Computed values

Compound; lab value; Functional; Bulk elastic modulus [GPa]
B1 RbI; bulk modulus 10.6 GPa (300 K); PBE; 9